A Ni atom (in C3NiO3; bonded to 3 C, and to Si and 2 Ni of the surface) of reacted Ni(CO)4 (split into C3NiO3 (on Ni and Si) and CO (on Ni)) on clean (010) face of orthorhombic NiSi (Pnma, shortest axis b) (surface coverage 0.89 nm⁻²) was studied in r²SCAN ΔSCF on r²SCAN+rVV10 geometries (remark: its lab check passed, but had no case like this; the thin slab distorts; the surface is metastable, as it has a lower form; other products may be lower; less sure for a transition metal in a compound), where its nickel 2p3/2 core-electron binding energy shift (ΔCEBE) from the same level in the substrate equals 0.45 eV, its ΔBE_initial(Ni 2p3/2) vs. substrate peak equals 0.28 eV and its Ni 2p3/2 XPS shift due to final-state effects, measured from the substrate's own peak equals 0.17 eV.